Computed values

[r2SCAN+rVV10] K3Na3MgBr8 (R-3m): number of electrons in occupied 3p states per K atom = 6.0, occupied K 3p band centre relative to the VBM = -11.60 eV, number of electrons in occupied 4p states per Br atom = 5.8, occupied Br 4p band centre relative to the VBM = -0.83 eV